Simulation summary

formula; space group; functional; energy above the convex hull [meV atom⁻¹]; energy of cohesion [eV per atom]; crystallographic density Dx [g/cm³]; heat of formation with spin-orbit effects included [eV per atom]
Rb₂NaTlF₆; Fm3̄m; r2SCAN; 0.0; 3.67; 5.01; -2.662